Crystal; Space group; Method; Remark; Enthalpy of mixing ΔH_mix with respect to pure Pm-3m tellurium and Pm-3m selenium [meV/atom]
Te3Se5; Pm-3m; DFT-PBE; doubtful: it includes the strain energy of another functional's geometry; -6.491
cubic Te5Se3; Pm-3m; DFT (LDA); doubtful: it includes the strain energy of another functional's geometry; 3.738